Rh4NiPdZn6 (I4/mmm, #139); vdW-DF-C09 (remark: doubtful: it includes the strain energy of another functional's geometry); mixing energy relative to Rh2PdZn3 and Rh2NiZn3 in the P4/mmm structure: 10.06 meV/atom